Simulation summary

4H-SiC (space group P63mc), Au on Si's site, 4H polytype, charge -2, spin 1/2, on the hexagonal site of Si, about Cs symmetry, nucleus: Si with 4 C at 1.82 to 1.90 Å, 3.1 Å from the atom with the most spin, mean of 4 alike; HSE (remark: the isotropic part lacks core polarization); weakest principal silicon-29 hyperfine coupling 11.5 MHz; ²⁹Si hyperfine parameter A_2 (principal values ordered by magnitude) 12.1 MHz; largest-magnitude principal value of the ²⁹Si hyperfine tensor 12.6 MHz